Simulation summary

Crystal	Case	Method	Remark	Result
gas-phase reaction AlCpCl2 → AlCpCl + Cl	-	a collision-limit estimate on PBE0-D3(BJ) with Lindemann falloff	not checked against measurements	log10 of the upper-bound rate coefficient in s⁻¹ (300 °C, 100 Pa N2 buffer gas) -25.5
Cl loss from Ta(NH2)Cl3* to give Ta(NH2)Cl2* and Cl* on the N-terminated (10-11) facet of epsilon-TaN	-	rev-vdW-DF2	this method puts whole depositions too far uphill	reaction energy for separately adsorbed reactants and products -0.63 eV
gas-phase dissociation SiF2(SMe) → SiF(SMe) + F	-	ωB97M-V//ωB97X-D3(BJ)	not checked against measurements	D_0 4.46 eV
tetragonal (P42/nmc) HfO2 with Al on 6.25% of the cation sites and compensating vacancies on 1.56% of the O sites	clamped to the polar phase's (001) plane at +2% biaxial strain, in its own lowest orientation, one quasi-random Hf30Al2O63 cell	r²SCAN+rVV10	the tetragonal cell is distorted, and is tetragonal only on average	volume per cation 33.92 Å³; mean of the two in-plane normal stresses (positive in tension) 7.0 GPa
oxygen-deficient tetragonal HfO2 (P42/nmc), 3.12% of O sites vacant with no charge compensation	in its most stable orientation for a coherent match to the (111) plane of the polar polymorph under +2% biaxial strain, Hf32O62 supercell	LDA	not checked against measurements; the tetragonal cell is distorted, and is tetragonal only on average	shortest pseudocubic lattice parameter 5.013 angstrom; median of the three pseudocubic lattice parameters 5.038 angstrom; length of the longest pseudocubic cell edge 5.143 angstrom
gas-phase reaction Ti2I8 → 2 TiI4	-	PBE0-D3(BJ)	not checked against measurements	enthalpy change of dissociation at 298 K 24.1 kJ mol⁻¹; ΔrS(298 K, 1 bar) 148 J/(mol K)
clean Ru(0001) surface	O atom (in C9H9O3Ru; bonded to C; one of 3 alike) of the adsorbed product of the step Ru(dmbd)(CO)3 → C9H9O3Ru* + H* (Ru(dmbd)(CO)3 dissociates at a C-H bond of one of the diene's methyls; dmbd = 2,3-dimethylbutadiene), adsorbed at a surface density of 0.99 × 10¹⁴ per cm²	PBEsol ΔSCF on r²SCAN+rVV10 geometries	its lab check passed, but had no case like this; the product may have lower forms; a charge-transfer final state, so the main line may lie higher	binding energy of the O 1s photoemission line (zero at the Fermi level, calibrated using one measured line) 533.31 eV
amorphous MoO3 with 4.1 OH per nm² (a model of molybdenum's native oxide)	reaction [C2H5O]* + MoCl5 → Cl* + [C2H5O]MoCl4 at a full inhibitor layer of ethanol (bound by EtOH + OH* → C2H5O* + H2O; 3.4 per nm²), less one molecule per cell,, 1.46 nm² cell	HSE06-D3(BJ)//r²SCAN+rVV10	not checked against measurements; in the adsorbed product the ligand only bridges to the surface; one patch of a glass that a learned potential made	E(adsorbed products) − E(separated reactants) -1.23 eV
cyclo[C(CH)CHCHCHCH](ads) + O(ads) → cyclo[C(C)CHCHCHCH](ads) + OH(ads) on Ir(211)	-	RPBE//rev-vdW-DF2	-	energy barrier measured from the isolated adsorbed reactants 1.58 eV
HF on Si(100)(2×1) with a single NH2 and a single H on each dimer, the NH2 groups aligned on one side of the row	molecular adsorbate, areal density 0.85 nm⁻²	ωB97M-V//r²SCAN+rVV10	not checked against measurements	adsorption energy E_ads (negative = exothermic) -0.69 eV
amorphous form of InGaZnO4	O atom (bonded to 1 In, 1 Ga and 1 Zn at 1.83 to 2.07 Å), pristine structure from quench run 4	LAK on r²SCAN geometries	such values missed their lab check; a learned potential made the glass	¹⁷O quadrupolar coupling constant C_Q 4.31 MHz
RuAl (110) surface, bare before adsorption, with 16.0 × 10¹⁴ O atoms/cm² adsorbed	reaction H2O(g) → O(surface) + H2(g), cell area 1.00 nm²	r²SCAN+rVV10	this method missed its lab check; a rebuilt layer, which a real surface needn't reach; r2SCAN+rVV10's magnetism here may be an artefact	ΔEr averaged over coverage from 0 to this value -1.51 eV